[r2SCAN on r2SCAN+rVV10 geometries] bare Mo(110), N atom (in C2H6N; bonded to 2 C, and to 2 Mo of the surface; one of 2 alike) of reacted Sn(NMe2)4 (split into C4H12N2Sn (on Mo) and 2 × C2H6N (on Mo)), coverage 0.89 per nm² (remark: other products may be lower): Bader charge of N (ground state) = -1.23 e, Bader charge of N (with the core hole, counting its charge) = -1.20 e, adsorbate's gain of Bader electrons with the core hole (which overstates the charge transfer) = 0.65
[HSE06 ΔSCF] SiO2/Si0.5Ge0.5(001) strained to Si, added B atom (bonded to 2 Si at 1.94 to 1.97 Å and 1 Ge at 2.07 Å; 1.1 Å into the Si0.5Ge0.5 from the interface) at a Si dangling bond (backed by two Si and one Ge, a centre of the Pb family) with B in place of the Si (charge -1; spin moment 1 μB; 1.1 Å into the Si0.5Ge0.5 from the interface) in a stack (remark: atoms' shifts narrowly missed their lab check; one small model of the interface; the alloy is an ordered stand-in; the mean of any spin-split line): core-level B 1s binding energy (from the valence band maximum of Si0.5Ge0.5, calibrated to one measured line) = 186.92 eV
[HSE06-D3(BJ)//r2SCAN+rVV10] α-AlF3(01-12) with one added AlF3 unit, reaction Al* + 3 F* + 2 NMe3(g) → AlF3(NMe3)2(g) at the added Al atom (originally bonded to 5 F), 1.92 nm² cell (remark: not checked against measurements): overall reaction energy per atom removed = 0.26 eV
[PBEsol on rescaled r2SCAN geometries] scandium trialuminide (Pm-3m, #221), freestanding 0.72 nm thick membrane with (110) surface orientation, made, 5 atomic layers thick, Al-terminated top and bottom, top side covered with 4.2 ordered O adatoms per nm², current in the [001] direction at 300 K (remark: not checked against measurements): ballistic conductance per width = 3.50 G₀/nm, ballistic conductance per cross-sectional area = 0.376 ×10¹⁵ S/m², ratio to the bulk's ballistic conductance per area = 0.644, ratio to the bulk's conductivity (at the same constant relaxation time) = 0.391, ratio to the clean film's ballistic conductance (along the same crystal direction) = 0.462